DFT results

Formula & Case & Functional & Remark & Q along [-101] (formation + migration) [eV] & Q along [1-21] (formation + migration) [eV] \\
\hline
Ag diffusion along the coincidence interface of Cu(111) with β-Si3N4(0001) & 9:1 coincidence cell, rotation angle 0°, Si3N4 strained by -0.3% and -0.3% & GGA-PBEsol & the same calculation in r2SCAN missed its lab check; an idealized interface & 1.69 & 1.69 \\